Simulation summary

compound; case; method; remark; molecular adsorption energy (negative if bound) [eV]
hydroxylated (-111) surface of monoclinic ZrO2, with 4.5 bridging OH groups per nm²; "bis(ethylcyclopentadienyl)ruthenium adsorbed on a full inhibitor layer of trimethoxy(propyl)silane (bound by Si(nPr)(OMe)3 + H* → SiC5H13O2* + CH4O; 2.3 per nm²), in-plane cell area 1.33 nm²"; ωB97M-V//r²SCAN+rVV10; "not checked against measurements; includes a rearrangement of the surface"; -0.77
Ru(0001), with a full layer of H in fcc hollows; butanethiol adsorbed, 1.01 nm² cell; r²SCAN+rVV10; not checked against measurements; -0.65
a-TiO2 with an OH site density of 4.1 sites/nm²; "H2 adsorbed on a full inhibitor layer of butanethiol (bound by BuSH + OH* → C4H9S* + H2O; 2.7 per nm²), in-plane cell area 1.46 nm²"; HSE06-D3(BJ)//r²SCAN+rVV10; "r2SCAN+rVV10 missed its lab check on layers' densities and losses; one patch of a glass that a learned potential made"; -0.12
amorphous Si3N4 with 4.3 NH2 and 4.3 NH per 100 Å² of surface; "tetrakis(dimethylamido)hafnium adsorbed on a full inhibitor layer of dichlorodimethylsilane (bound by SiMe2Cl2 + H* → SiC2H6Cl* + HCl; 2.6 per nm²), less one molecule per cell,, in-plane cell area 1.16 nm²"; HSE06-D3(BJ)//r²SCAN+rVV10; "not checked against measurements; one patch of a glass that a learned potential made; the slab has a lower form"; -0.97
amorphous InGaZnO4 with 6.9 OH per nm²; "tricarbonyl(trimethylenemethane)ruthenium adsorbed on a full inhibitor layer of (dimethylamino)trimethylsilane (bound by SiMe3(NMe2) + H* → SiC3H9* + C2H7N; 3.4 per nm²), less one molecule per cell,, 1.16 nm² cell"; HSE06-D3(BJ)//r²SCAN+rVV10; "not checked against measurements; one patch of a glass that a learned potential made; the slab has a lower form"; -0.61
pristine Cu(111); HfI4 adsorbed, in-plane cell area 0.88 nm²; r²SCAN+rVV10; -; -2.83
amorphous SiO2 with 4.1 OH per nm²; "tris(dimethylamino)silane adsorbed on a full inhibitor layer of (dimethylamino)trimethylsilane (bound by SiMe3(NMe2) + H* → SiC3H9* + C2H7N; 2.8 per nm²), less one molecule per cell,, 1.45 nm² cell"; r²SCAN+rVV10; "not checked against measurements; one patch of a glass that a learned potential made; the slab has a lower form"; -0.70
Si0.5Ge0.5(100)-p(2×2) (bare surface, buckled dimers); SiH4 adsorbed, in-plane cell area 1.22 nm²; HSE06-D3(BJ)//r²SCAN+rVV10; "not checked against measurements; one random arrangement of the alloy"; -0.56